Q: What does ωB97X-D3(BJ) give for gaseous ScH(NHMe)2⁺ (doublet, rearranged, cation of: hydridobis(methylamido)scandium)?
A: The shortest Sc–N interatomic distance is 1.913 Å.

Q: What does r²SCAN give for a Ga atom (bonded to 4 O at 1.82 to 1.89 Å) in melt-quenched amorphous InGaZnO4 (quench rate 270 K/ps) (defect-free, melt-quenched sample 7) (remark: such values missed their lab check; a learned potential made the glass)?
A: The NQCC C_Q for Ga-71 is -16.9 MHz and the electric field gradient asymmetry parameter is 0.62.